- CuMg2O3 [No. 71]: r²SCAN+U+rVV10 largest atomic magnetic moment 0.68 μ_B, saturation magnetic polarisation J_s 0.00 T, energetic preference for ferromagnetism over the lowest-lying alternative ordering -114 meV per magnetic atom
- Zn4PoSe3 [No. 121]: DFT (r2SCAN) formation energy from the elements -0.7 eV per atom